RbNa₂TmF₆ [R3], holmium replacing sodium, at (0, 0, 0.22), Wyckoff 3a; r²SCAN with HSE06 band edges; emission width at 300 K (hole capture at charge +1): 0.76 eV
Zn4P6N12S [I-43m], S on Zn's site; r²SCAN with HSE06 band edges; emission width at 300 K (electron capture at charge -1): 0.51 eV
Li8Ta2O9 [P-1], Ta on Li's site, site 2i at 0.29 0.63 0.05; r²SCAN with HSE06 band edges (remark: further charges may be stable); emission width at 300 K (hole capture at charge +2): 0.72 eV
M-type LuTaO4 [C2/c], interstitial O; r²SCAN with HSE06 band edges (remark: further charges may be stable); emission width at 300 K (hole capture at charge -1): 0.79 eV
tetragonal arsenic(V) oxide, tungsten replacing arsenic, at (0.1, 0.1, 0), Wyckoff 4a; r²SCAN with HSE06 band edges (remark: further charges may be stable); emission width at 300 K (hole capture at charge 0): 0.65 eV
tetragonal perovskite BTO, oxygen self-interstitial; hybrid DFT (HSE06) (remark: further charges may be stable; By its imaginary polar vibration the perfect crystal would distort at 0 K, and these numbers are for the undistorted form); emission width at 300 K (electron capture at charge +1): 0.86 eV
magnesium tantalate [Pbcn], tungsten replacing tantalum; r²SCAN with HSE06 band edges; emission width at 300 K (hole capture at charge 0): 0.70 eV
AlGeO₃ [P3̄1m], chlorine replacing oxygen; r²SCAN with HSE06 band edges (remark: further charges may be stable); emission width at 300 K (hole capture at charge -1): 0.67 eV
SrWON2 [P1], C on O's site, site 1a at 0.25 0.75 0.27; r²SCAN with HSE06 band edges; emission width at 300 K (hole capture at charge -2): 0.43 eV
SrGaTaO₅ [C2/c], tungsten replacing tantalum; r²SCAN with HSE06 band edges; emission width at 300 K (hole capture at charge 0): 0.73 eV
ZrSnF₆ [P2/c], niobium replacing zirconium; r²SCAN+rVV10 with HSE06 band edges; emission width at 300 K (hole capture at charge 0): 0.71 eV
kermesite (antimony oxysulfide), tin replacing antimony, crystallographic site 2i, (x, y, z) = (0.33, 0.85, 0.59); r²SCAN+rVV10 with HSE06 band edges (remark: further charges may be stable); emission width at 300 K (electron capture at charge 0): 0.43 eV
MgBeSe₂ [I4̄2d], magnesium self-interstitial; r²SCAN with HSE06 band edges (remark: further charges may be stable); emission width at 300 K (hole capture at charge 0): 0.51 eV
β-vanadium(V) oxide, nitrogen replacing oxygen, reduced coordinates (0.44, 0.25, 0.32), position 2e; r²SCAN+rVV10 with HSE06 band edges; emission width at 300 K (electron capture at charge 0): 0.60 eV
aluminum nitride [Fm3̄m], aluminum-on-nitrogen antisite defect; r²SCAN with HSE06 band edges (remark: further charges may be stable); emission width at 300 K (electron capture at charge +2): 0.67 eV
zinc cyanamide [I4̄2d], nitrogen self-interstitial; r²SCAN with HSE06 band edges; emission width at 300 K (electron capture at charge 0): 0.82 eV